Q: What does DFT-r2SCAN give for substitutional Cr in Si (charge state 0, 2 unpaired spins)?
A: The interatomic separation r(Cr-Si) for the 4 Si atoms closest to Cr is 2.41 Å and the spring constant along the Cr–Si axis for each of the 4 nearest Si atoms is 7.2 eV/Å².